Simulation summary

DFT-r2SCAN run on orthorhombic WPd₆Pt [Amm2, no. 38] finished: mean Bader basin volume (W) = 14.0 Å³, mean Bader basin volume (Pd) = 14.7 Å³, mean Bader basin volume (Pt) = 17.1 Å³
DFT-r2SCAN run on orthorhombic MoPd₃ [Pmmn, no. 59] finished: mean Bader basin volume (Mo) = 13.5 Å³, mean Bader basin volume (Pd) = 15.3 Å³
DFT-r2SCAN run on Y3CoB7 [Cmcm] finished: mean Bader basin volume (Y) = 13.7 Å³, mean Bader basin volume (Co) = 10.6 Å³, mean Bader basin volume (B) = 10.5 Å³
r2SCAN+rVV10 run on monoclinic BaAu₂BiSb [P2₁/m, no. 11] finished: mean Bader basin volume (Ba) = 27.6 Å³, mean Bader basin volume (Au) = 26.6 Å³, mean Bader basin volume (Bi) = 29.3 Å³, mean Bader basin volume (Sb) = 26.8 Å³